At the MACE-MPA-0 (machine-learned potential) level, CuInHfO4 in Imma shows a νH of 0.302, a polycrystalline P-wave velocity of 5.086 km s⁻¹, a transverse sound velocity vt of the polycrystalline aggregate of 2.707 km s⁻¹ and a θD^el of 386.1 K.

At the DFT-PBEsol level, Ba in Im-3m shows a νH of 0.222. In experiments on Ba (Im-3m), the Poisson's ratio is 0.28 (bcc).